Computed values

Compound; Space group; Functional; Result
Os1 Ta1 Zr1; Imma; DFT-r2SCAN; "number of 4d electrons per zirconium atom in filled states 3.0; band center ε_4d − EF of occupied Zr states -2.06 eV; number of 5d electrons per tantalum atom in filled states 4.0; band center ε_5d − EF of occupied Ta states -2.51 eV; number of 5d electrons per osmium atom in filled states 6.9; band center ε_5d − EF of occupied Os states -3.03 eV"
Bi1 Ga1 Hf4; I422; DFT-r2SCAN; "number of 6s electrons per bismuth atom in filled states 1.4; band center ε_6s − EF of occupied Bi states -12.45 eV; number of 6p electrons per bismuth atom in filled states 3.4; band center ε_6p − EF of occupied Bi states -4.25 eV"